First-principles data

| formula | space group | system | method | remark | result |
|---|---|---|---|---|---|
| MgSb$_{2}$Te$_{4}$ | R$\bar{3}$m | - | HSE06 | - | electronic contribution to the dielectric constant 19.0; real part of the refractive index 4.36; double refraction 0.823; sub-bandgap reflectance 0.393; electronic polarizability α$_{e}$ 44.7 Å³ per formula unit |
| Ba$_{3}$Te$_{2}$S | P$\bar{3}$m1 | - | r²SCAN+rVV10 | - | vibrational contribution to the free energy at 50 K 17 meV/atom; vibrational contribution to the free energy at 100 K 9 meV/atom; vibrational contribution to the free energy at 200 K -22 meV/atom; vibrational contribution to the free energy at 298 K -64 meV/atom; vibrational contribution to the free energy at 600 K -239 meV/atom; vibrational contribution to the free energy at 1000 K -530 meV/atom |
| CsTmSiS4 | P212121, #19 | at 300 K | r²SCAN+rVV10 | - | cubic-to-harmonic force ratio in percent at classical thermal displacements 17; 4ph percentage of the scattering rate of heat-carrying modes 11; percent of lattice heat conduction due to interband phonon tunneling 11 |
| BaGaTaO$_{5}$ | C2/c | - | r2SCAN | - | Frohlich constant for electrons 2.58; electron polaron binding energy 185 meV; electron effective mass including polaronic renormalisation 1.3 mₑ; hole Fröhlich coupling constant 5.42; h⁺ polaron binding energy 408 meV; effective longitudinal optical phonon frequency 69 meV |
| Cs$_{2}$ThCl$_{6}$ | P$\bar{3}$m1 | - | r²SCAN+rVV10 and r²SCAN | - | frequency of the strongest IR mode 260 1/cm; IR intensity of the most intense mode 623 km/mol; total intensity of the IR-active modes 1193 km/mol; highest polar longitudinal optical phonon frequency 298 1/cm |
| CuC4N2H4Cl2 | C2/m | - | r²SCAN+rVV10 and HSE06 | - | ε$_{s}$ 5.4 |
| SrScO(BO$_{3}$) | Pnma | at 600 kelvin | r2SCAN | - | cubic-to-harmonic force ratio in percent at classical thermal displacements 20; 4ph percentage of the scattering rate of heat-carrying modes 16; percent of lattice heat conduction due to interband phonon tunneling 20 |
| Ag$_{3}$(AsF$_{6}$)F$_{6}$ | P$\bar{1}$ | - | r2SCAN | - | silver phonon band centre 160 1/cm; arsenic phonon band centre 341 1/cm; fluorine phonon band centre 302 1/cm |
| AuIrS$_{2}$ | R$\bar{3}$m | at 300 kelvin | r2SCAN | - | phononic part of the thermal conductivity for heat flow along the crystallographic a axis 38 W/m·K; phonon thermal conductivity along b 38 W/m·K; lattice thermal conductivity along the c axis 38 W/m·K |
| B11 TiAu | P4/nmm | at 600 K | r2SCAN | metallic, and in good metals electrons carry most of the heat; by r2SCAN, their part is 46 W/(m K) at 300 K; the lattice part leaves out scattering by electrons, so may be too high | lattice thermal conductivity 4.9 W/m·K; isotopically pure lattice thermal conductivity 4.9 W/m·K; κ$_{L}$ at 100 nm grain size 3.4 W/m·K; thermal diffusivity of the lattice 2.0 mm²/s; constant-volume volumetric heat capacity ρc_v 2.42 MJ/(m³ K); heat-capacity-weighted anharmonic linewidth-to-frequency ratio in percent 1.8 |
| Hf$_{2}$ZrNiPd$_{3}$As$_{4}$ | Pm | p-type conduction | HSE06 with spin–orbit coupling | - | thermoelectric power (TEP) at 300 K with doping of 1e+18 per cubic centimetre -8 μV/K; thermoelectric power (TEP) at 300 K with doping of 1e+19 per cubic centimetre -7 μV/K; thermoelectric power (TEP) at 300 K with doping of 1e+20 per cubic centimetre -3 μV/K; thermoelectric power (TEP) at 300 K with doping of 1e+21 per cubic centimetre 26 μV/K |
| SrSn3Te4 | P4/mmm | - | HSE06 with spin–orbit coupling | - | a-axis Seebeck coefficient α$_{a}$ (undoped, T = 300 K) 166 μV/K; a-axis Seebeck coefficient α$_{a}$ (undoped, T = 600 K) 171 μV/K; a-axis Seebeck coefficient α$_{a}$ (undoped, T = 900 K) 139 μV/K; Seebeck coefficient S$_{c}$ of the undoped material at 300 K 38 μV/K; Seebeck coefficient S$_{c}$ of the undoped material at 600 K -113 μV/K; Seebeck coefficient S$_{c}$ of the undoped material at 900 K -163 μV/K |
| AgBO2 | Cc | - | r2SCAN | signs depend on the cell's orientation | nonlinear optical coefficient d$_{33}$ -2.04 pm/V; nonlinear optical coefficient d$_{32}$ 1.96 pm/V; nonlinear optical coefficient d$_{11}$ -1.43 pm/V; nonlinear optical coefficient d$_{13}$ -0.43 pm/V; nonlinear optical coefficient d$_{12}$ 0.33 pm/V; nonlinear optical coefficient d$_{31}$ -0.21 pm/V |
| LaTiSbO6 | P-31c | - | HSE06 | - | electronic contribution to the dielectric constant 3.96; real part of the refractive index 1.99; double refraction 0.151; sub-bandgap reflectance 0.110; electronic polarizability α$_{e}$ 14.5 Å³ per formula unit |
| Sr$_{2}$MnHfO$_{6}$ | I4/m | - | r²SCAN+U | - | ΔH$_{f}$ -3.15 eV atom⁻¹ |
| CaPtTeO6 | P312 | - | r2SCAN | - | calcium phonon band centre 206 1/cm; platinum phonon band centre 203 1/cm; tellurium phonon band centre 255 1/cm; oxygen phonon band centre 480 1/cm |
| ordered Cd$_{0.5}$Zn$_{0.5}$Te$_{0.5}$Se$_{0.5}$ | Cc | - | r²SCAN+rVV10 | - | constant-volume specific heat capacity at 298 K 0.250 J/(g K) |
| Mn$_{3}$RhS$_{6}$ | R$\bar{3}$ | - | r2SCAN | - | largest phonon frequency in the Brillouin zone 366 1/cm; mean vibrational frequency 210 1/cm; Debye temp. (from avg. phonon frequency) 404 K; width of the widest forbidden frequency range between phonon bands 6 1/cm; zero-point energy (ZPE) 39.1 meV/atom; constant-volume specific heat capacity at 298 K 0.492 J/(g K) |
| MgPd2Sn | Fm-3m | - | r2SCAN | - | average on-site harmonic force constant for magnesium 81 N/m; average on-site harmonic force constant for palladium 59 N/m; average on-site harmonic force constant for tin 126 N/m |
| Sc3GaC | Pm-3m | - | r2SCAN | - | scandium phonon band centre 216 1/cm; gallium phonon band centre 123 1/cm; carbon phonon band centre 525 1/cm |
| Sr$_{2}$BN$_{2}$F | Pnma | - | r2SCAN | - | electronic contribution to the dielectric constant 3.38; ε$_{0}$ − ε$_{∞}$ 6.39; real part of the refractive index 1.84; double refraction 0.136; sub-bandgap reflectance 0.087; electronic polarizability α$_{e}$ 10.4 Å³ per formula unit |
| Ba$_{3}$YIrO$_{6}$ | R$\bar{3}$c | - | r2SCAN | without LO-TO splitting | highest-frequency Γ mode without LO–TO splitting 552 1/cm |
| Gd$_{6}$WO$_{12}$ | R$\bar{3}$ | at 600 kelvin | r2SCAN | - | a-axis lattice thermal conductivity of a single 100 nm grain 1.8 W/m·K; b-axis κ$_{ph}$ within one 100 nm crystallite 1.8 W/m·K; lattice thermal conductivity along the c axis within a single 100 nm grain 2.1 W/m·K |
| BaAl(BO3)F2 | P63/m | - | r2SCAN | - | u$_{rms}$,∥c(Ba, 298 K) 0.086 Å; u$_{rms}$ of Ba perpendicular to c at 298 K 0.090 Å; u$_{rms}$,∥c(Al, 298 K) 0.084 Å; u$_{rms}$ of Al perpendicular to c at 298 K 0.071 Å; u$_{rms}$,∥c(B, 298 K) 0.091 Å; u$_{rms}$ of B perpendicular to c at 298 K 0.070 Å |